{"compound": "PtCuO2", "space_group": "Pmna", "method": "r2SCAN+U", "energy of formation [eV/atom]": -0.7}